First-principles data

* C on Si's site with added H near the SiO₂/4H-SiC(112̄0) interface, distance 0.9 Å from interface 1 into 4H-SiC: HISS (remark: one site in one model; shallow levels aren't counted) stable charge with the Fermi level at the VBM of 4H-SiC 1 e, stable charge with the Fermi level at the CBM of 4H-SiC -1 e